The coherent twin boundary with (111) as the twin plane in AlP (aluminium phosphide) (F-43m, No. 216) (rotation twin, repeat distance 35 Å along the normal) was studied in HSE06 on r2SCAN geometries (remark: not checked against measurements), where its calculated band gap of the perfect crystal equals 2.281 eV.

The (0001) I1 intrinsic stacking fault in Si (elemental silicon) (P6_3/mmc, No. 194) (periodic images 48 Å apart) was studied in r2SCAN (remark: not checked against measurements), where its calculated band gap of the perfect crystal equals 0.612 eV.

Within HSE06 on r2SCAN geometries, the coherent twin boundary with (111) as the twin plane in Ge (germanium) (Fd-3m, No. 227) (2% biaxial compressive strain in the plane, periodic repeat of 36 Å) (remark: not checked against measurements) is found to have a calculated band gap of the perfect crystal of 0.692 eV.

The coherent (111) twin boundary with cations at the boundary plane in PbS (lead sulphide) (Fm-3m, No. 225) (periodic images 31 Å apart) was studied in HSE06 on r2SCAN geometries (remark: not checked against measurements), where its calculated band gap of the perfect crystal equals 0.871 eV.

Within TASK on r2SCAN geometries, the coherent twin boundary with (111) as the twin plane in GaSb (gallium(III) antimonide) (F-43m, No. 216) (rotation twin, 3% tensile strain normal to the plane, including the work done against that constant stress, repeat distance 36 Å) (remark: not checked against measurements) is found to have a calculated band gap of the perfect crystal of 0.537 eV.

Within TASK on r2SCAN geometries, the laterally shifted antiphase boundary on (110) in BeSe (beryllium selenide) (F-43m, No. 216) (translation state displaced in-plane from the ideal structure, recurring with a period of 30 Å) (remark: not checked against measurements) is found to have a calculated band gap of the perfect crystal of 3.982 eV.

Within TASK on r2SCAN geometries, the (0001) I3 (T2) stacking fault in ZnS (zinc(II) sulfide) (P6_3mc, No. 186) (periodic images 50 Å apart) (remark: not checked against measurements) is found to have a calculated band gap of the perfect crystal of 4.000 eV.

The stacking fault (4,1) on (0001) in SiC (P63mc) (4H polytype, Zhdanov numbers counted towards the Si face, repeated every 53 Å) was studied in TASK on r2SCAN geometries (remark: not checked against measurements), where its calculated band gap of the perfect crystal equals 2.961 eV.

The (110) antiphase boundary in AlAs (aluminium arsenide) (F-43m, No. 216) (one fault every 31 Å, translated parallel to the plane from the ideal position, stretched 3% perpendicular to it at constant stress, mechanical work included) was studied in r2SCAN (remark: not checked against measurements), where its calculated band gap of the perfect crystal equals 1.663 eV.

The (111) lamella of four hexagonal-stacked layers in CdSe (cadmium(II) selenide) (F-43m, No. 216) (both boundaries taken together, periodic images 57 Å apart) was studied in HSE06 on r2SCAN geometries (remark: not checked against measurements), where its calculated band gap of the perfect crystal equals 1.486 eV.

Within HSE06 on r2SCAN geometries, the IDB*-type inversion domain boundary on the (10-10) plane of GaP (gallium(III) phosphide) (P6_3mc, No. 186) (periodic images 30 Å apart) (remark: not checked against measurements) is found to have a calculated band gap of the perfect crystal of 2.176 eV.

Within HSE06 on r2SCAN geometries, the (11-20) prismatic stacking fault in ZnO (zinc(II) oxide) (P6_3mc, No. 186) (displacement vector 1/2[1-101], one fault every 31 Å) (remark: not checked against measurements) is found to have a calculated band gap of the perfect crystal of 2.544 eV.